crystal; space group; theory; remark; energy of mixing from Zn6SSe2Te3 and Mg6SSe2Te3 in the Pm structure [meV/atom]
Mg2Zn4SSe2Te3; Pm; r2SCAN-L; doubtful: it includes the strain energy of another functional's geometry; 13.29
monoclinic Zn3Mg3SSe2Te3; Pm; LDA; -; 10.54